Simulation summary

crystal & system & functional & remark & oxygen-17 quadrupolar coupling C_Q [MHz] & quadrupolar asymmetry parameter ηQ \\
\hline
amorphous In-Ga-Zn oxide (In:Ga:Zn = 4:1:1) & O atom (bonded to 2 In and 2 Zn; 3.06 Å from the defect) at an O vacancy holding one H (charge +1; as H on metal; the missing O was bonded to 2 In, 1 Ga and 1 Zn; nearest metals In at 2.1 Å, Ga at 2.1 Å, In at 2.2 Å, Zn at 2.4 Å and Zn at 3.4 Å) & r2SCAN meta-GGA & such values missed their lab check; a learned potential made the glass & -1.26 & 0.68 \\